Task: estimate the r2SCAN result for SrPdInGa (R3m).
Answer: wavelength (dip in reflectance) 430 nm and reflectance (dip in reflectance) 23 %

Task: estimate the r2SCAN result for Ag8In2Al (C2/m).
Answer: wavelength (dip in reflectance) 460 nm and reflectance (dip in reflectance) 58 %

Q: What does r2SCAN give for YScAl2 (Fm-3m)?
A: The wavelength (dip in reflectance) is 430 nm and the reflectance (dip in reflectance) is 54 %.

Task: estimate the r2SCAN result for CuMn5S8 (F-43m).
Answer: wavelength (dip in reflectance) 550 nm and reflectance (dip in reflectance) 29 %